{"compound": "MgLa2Ni3Sb4", "space_group": "P-4m2", "system": "neutral V_Ni (5-fold site), 30-atom cell, chemical potentials of the pure elements", "method": "r2SCAN+rVV10", "remark": "doubtful: it includes the strain energy of another functional's geometry", "E_form [eV]": 0.4}
{"compound": "Zn6S2SeTe3", "space_group": "Cm", "system": "neutral S_i, 36-atom cell, chemical potentials of the pure elements", "method": "DFT-HSE06", "E_form [eV]": 0.8}